| compound | space group | case | theory | remark | result |
|---|---|---|---|---|---|
| gas-phase reaction ScCl2(OMe) → ScCl2 + OMe | - | - | ωB97M-V//PBE0-D3(BJ) | not checked against measurements; unsure, as CCSD(T) disagrees | reaction enthalpy for bond cleavage at 298 K 475.5 kJ mol⁻¹; free energy change ΔG for the reaction at 298 K, 1 bar 433 kJ mol⁻¹; free energy change ΔG for the reaction at 500 K, 1 bar 403 kJ mol⁻¹; free energy change ΔG for the reaction at 700 K, 1 bar 372 kJ mol⁻¹ |
| gaseous Zn(CF3)2 | - | name: bis(trifluoromethyl)zinc | ωB97X-D3(BJ) | - | r(Zn-C) (center to ligand) 1.988 Å; ∠C–Zn–C 180 degrees |
| wurtzite AlN | - | substitutional lead impurity at the aluminum site, charge -1, defect conc. 1E20 cm-3, w/o free-carrier scattering | r²SCAN + T-matrix and Boltzmann transport | this method missed its lab check on dopants that give free carriers | average phonon-defect relaxation rate 1/τ at 2 THz, mass mismatch only 11 ns⁻¹; average phonon-defect relaxation rate 1/τ at 3 THz, mass mismatch only 250 ns⁻¹; average phonon-defect relaxation rate 1/τ at 4 THz, mass mismatch only 460 ns⁻¹; average phonon-defect relaxation rate 1/τ at 6 THz, mass mismatch only 81 ns⁻¹; average phonon-defect relaxation rate 1/τ at 8 THz, mass mismatch only 56 ns⁻¹; average phonon-defect relaxation rate 1/τ at 12 THz, mass mismatch only 77 ns⁻¹ |
| beta-ZrSi | - | r2SCAN cell and atomic positions, with b > a > c | HSE06 + Boltzmann transport with a constant relaxation time | the same calculation in r2SCAN missed its lab check on Hall coefficients for a constant mean free path; a component's sign depends on the scattering that is assumed | ordinary low-field Hall coefficient R_H for B ∥ a at 295 K (negative for electrons) -11.5 ×10⁻¹⁰ m³/C; ordinary R_H at 295 K (H ∥ b, low-field limit, negative if electron-like) -2.01 ×10⁻¹⁰ m³/C; low-field ordinary R_H (295 K, H ∥ c) -22.0 ×10⁻¹⁰ m³/C; direction-averaged ordinary low-field Hall coefficient R_H at 295 K (negative for electrons) -11.8 ×10⁻¹⁰ m³/C |
| Mo monomer on bare MgO(100) | - | - | HSE06+D3(BJ)//r²SCAN+rVV10 | the same calculation in r2SCAN+rVV10 missed its lab check on metal adatoms | ΔE_ads from the free atom (negative = exothermic) -0.843 eV |
| zinc-blende BAs | - | substitutional germanium impurity at the arsenic site, charge -1, defect conc. 1E20 cm-3, w/o free-carrier scattering | HSE06 (partly with r²SCAN force constants) + T-matrix and Boltzmann transport | the same calculation in r2SCAN missed its lab check on dopants that give free carriers; the change in the bonds probably reaches beyond the atoms calculated | average phonon-defect scattering rate at 1.5 THz due to force-constant changes only 0.0036 ns⁻¹; average phonon-defect scattering rate at 2 THz due to force-constant changes only 0.011 ns⁻¹; average phonon-defect scattering rate at 3 THz due to force-constant changes only 0.082 ns⁻¹; average phonon-defect scattering rate at 4 THz due to force-constant changes only 0.91 ns⁻¹; average phonon-defect scattering rate at 6 THz due to force-constant changes only 6.0 ns⁻¹; average phonon-defect scattering rate at 8 THz due to force-constant changes only 4.6 ns⁻¹ |
| monoclinic HfO2 | P21/c | Ti on Hf's site next to a vacancy of O, charge 0, spin 1, on the O site with 3 Hf at a mean 2.08 Å, about C1 symmetry, nucleus: O with 3 Hf at 2.05 to 2.10 Å, 3.65 Å from the atom with the most spin | DD-PBE0 on HSE06 geometries | - | isotropic ¹⁷O hyperfine constant A_iso -3.93 MHz; A_dip(¹⁷O) (A∥ = A_iso + 2A_dip) -1.29 MHz; oxygen-17 quadrupole coupling constant (QCC) 0.75 MHz; local spin population from Voronoi analysis 0.034 electrons |
| melt-quenched amorphous InGaZnO₄ (quench rate 270 K/ps) | - | Zn atom (bonded to 4 O at 1.93 to 2.10 Å), pristine structure from quench run 4 | r²SCAN with semicore states | such values missed their lab check; a learned potential made the glass | ⁶⁷Zn quadrupolar coupling constant C_Q 27.3 MHz |
| asymmetric 46.8° grain boundary (1 -12 8)/(14 -3 2) (Σ19) in L12 Al3Sc | - | - | RPBE | not checked against measurements | grain boundary energy 0.87 J/m^2 |
| c-Si | - | aluminum-platinum pair (Al_Si–Pt_Si), in the q = +1 charge state | r2SCAN | such values missed their lab check; one k-point can split like atoms by about 0.3 eV; the frozen core may make Si's shifts 10 to 20% too large | Si 2p core-electron binding energy shift ΔCEBE referenced to defect-free bulk (initial-state model, mean of 3 atoms at a distance of 2.9 Å from the defect centre) 0.59 eV; Si 2p core-electron binding energy shift ΔCEBE referenced to defect-free bulk (initial-state model, mean of 3 atoms at a distance of 3.1 Å from the defect centre) -0.13 eV; Si 2p core-electron binding energy shift ΔCEBE referenced to defect-free bulk (initial-state model, mean of 5 atoms at a distance of 4.0 Å from the defect centre) 0.30 eV; Si 2p core-electron binding energy shift ΔCEBE referenced to defect-free bulk (initial-state model, mean of 3 atoms at a distance of 4.8 Å from the defect centre) 0.28 eV |
| CF₃COOH on clean Cu₂O(111) | - | coverage 0.81 per nm², reacted: split into C2O2F3 (on Cu) and H (on O), 1 O-H bond opened | rev-vdW-DF2//r²SCAN+rVV10 | not checked against measurements; other products may be lower | adsorption energy of the reacted state relative to the gas-phase molecule (negative if exothermic) -1.48 eV |
| gas-phase reaction Ir(MeCp)(cod) → Ir(MeCp) + cod | - | cod: 1,5-cyclooctadiene | a collision-limit estimate on PBE0-D3(BJ) with Lindemann falloff | not checked against measurements; the products need a change of spin | lg(k_upper / s⁻¹) at 300 °C, 100 Pa of N₂ -24.1 |
| the reaction cyclo[CCH2CH2CHCHCHCH2CH]* → cyclo[CCH2CHCHCHCHCH2CH]* + H* on Al-terminated θ-CuAl2(001) | - | - | harmonic transition-state theory on rev-vdW-DF2 | this method missed its lab check on barriers | log10 k_f(200 °C) in s⁻¹ 1.7; log10 k_f(300 °C) in s⁻¹ 3.7; log10 k_f(400 °C) in s⁻¹ 5.1; common logarithm of the rate constant of the back reaction in s⁻¹ per site, at 300 °C and unit coverages 7.0 |
| amorphous In-Zn oxide (In:Zn = 1:3) | - | O atom (neighbours Zn at 1.92 Å (which has 4 O), In at 2.09 Å (6 O), In at 2.15 Å (5 O)), defect-free, quenched sample 1 | r²SCAN ΔSCF | not checked against measurements; a learned potential made the glass | ΔBE(O 1s) relative to the O mean in the defect-free film -0.66 eV |
| the gas-phase reaction NiCl2(py) → NiCl2 + pyridine | - | py: pyridine | CCSD(T)//PBE0-D3(BJ) | the program warned about an electronic state | reaction enthalpy for bond cleavage at 298 K 157.2 kJ mol⁻¹ |
| the gas-phase reaction SiH3(NEt2) → SiH4 + EtN=CHMe | - | - | ωB97M-V//PBE0-D3(BJ) | not checked against measurements | one-step enthalpic barrier at 298 K 297.4 kJ mol⁻¹; one-step free-energy barrier, ΔG‡, at T = 298 K and p = 1 bar 299 kJ mol⁻¹; one-step free-energy barrier, ΔG‡, at T = 500 K and p = 1 bar 300 kJ mol⁻¹; one-step free-energy barrier, ΔG‡, at T = 700 K and p = 1 bar 299 kJ mol⁻¹ |
| amorphous In-Ga-Zn-O (In:Ga:Zn = 1:1:2) | - | O atom (bonded to 2 Ga and 1 Zn at 1.87 to 1.91 Å), pristine structure from quench run 6 | LAK on r²SCAN geometries | such values missed their lab check; a learned potential made the glass | ¹⁷O NMR quadrupolar coupling parameter C_Q 6.50 MHz |
| H₂* + Cl* → HCl* + H* step on the Al/Rh-terminated (110) facet of RhAl | - | - | harmonic transition-state theory on RPBE//rev-vdW-DF2 | - | log10 of the site-normalized forward rate constant in s⁻¹ at unit coverages, 200 °C 0.8; log10 of the site-normalized forward rate constant in s⁻¹ at unit coverages, 300 °C 3.0; log10 of the site-normalized forward rate constant in s⁻¹ at unit coverages, 400 °C 4.5; common logarithm of the rate constant of the back reaction in s⁻¹ per site, at 300 °C and unit coverages 8.0 |
| amorphous SiBCN containing 8 atomic percent hydrogen (modeled as Si₂₈B₂₄N₅₄C₈H₁₀) | - | reaction Si-C + HF → Si-F + H-C of one molecule with one Si-C bond, one bond picked for low TS energy, r = 1.82 Å, attacked Si coordination: 3 N + 1 C, leaving C coordination: 1 B + 2 Si (106°, 133° to the bond) | transition-state theory on r²SCAN+rVV10 | not checked against measurements; the glass is a bond-switching model; other bonds change too; this glass's gap and easiest reactions may be those of defects; the attacked bond doesn't fully break; counted from a lower form of the glass; no tunnelling or back reaction | base-10 logarithm of the per-bond reaction rate in s⁻¹ under equilibrium with the gas phase (p = 1 bar, T = 400 °C) 10.0; base-10 logarithm of the per-bond reaction rate in s⁻¹ under equilibrium with the gas phase (p = 1 bar, T = 900 °C) 8.2 |
| amorphous In-Ga-Zn-O (In:Ga:Zn = 2:3:1) | - | In atom (bonded to 5 O; 3.75 Å from the defect) at an O vacancy holding one H (charge -1; as H on metal; the missing O was bonded to 1 In and 2 Ga; nearest metals Ga at 2.0 Å, In at 2.1 Å, Ga at 2.2 Å, Ga at 2.6 Å and Ga at 3.4 Å) | r2SCAN | not checked against measurements; a learned potential made the glass; it may ionize in a larger cell; metals trap two of the electrons, and in HSE06 such forms are almost never as stable as charge +1; without the cell's charged background, about 0.2 eV higher per unit of positive charge; with the core hole its sign may differ | In 1s BE shift (initial state only) vs. mean In BE of the defect-free film 0.14 eV; initial-state indium 1s core-electron binding energy minus that of the same atom without the defect -0.06 eV |
| AlAs | No. 216 | pure shear stress on the (111) plane in the [11-2] direction | r2SCAN | - | minimum eigenvalue of the acoustic tensor at 35% shear strain 5.5 GPa |
| C migration toward the interior of molybdenum at its stepped (321) surface | - | 1.8 carbon atoms nm⁻², surface to subsurface (depth ≤ 2.15 Å), most stable site in each region | RPBE on rescaled rev-vdW-DF2 geometries | - | overall energy barrier without zero-point correction 1.74 eV |
| amorphous In-Zn oxide (In:Zn = 1:2) | - | O atom (bonded to 2 In and 2 Zn; 2.81 Å from the defect) at interstitial H (charge +1; as a hydroxyl; nearest metals Zn at 2.4 Å, Zn at 2.6 Å, Zn at 2.6 Å, In at 2.7 Å and In at 2.8 Å) | r2SCAN | not checked against measurements; a learned potential made the glass; without the cell's charged background, about 0.2 eV higher per unit of positive charge; with the core hole its sign may differ | O 1s BE shift (initial state only) vs. mean O BE of the defect-free film 0.24 eV; initial-state oxygen 1s core-electron binding energy minus that of the same atom without the defect 0.13 eV |
| reaction of gaseous W(CO)₆ with 2 SiH₄(g) to give solid WSi₂, 6 CO(g) and 4 H₂(g) | - | - | ωB97M-V with measured sublimation enthalpies and rev-vdW-DF2's formation energy of the solid | this method missed its lab check | ΔH_rxn(298 K) 0.99 eV |